DFT results

Ti2WSSe5, 2D sheet / GFN1-xTB (tight binding) / mixing energy relative to isostructural Ti3SSe5 and W3SSe5 sheets 63.91 meV per atom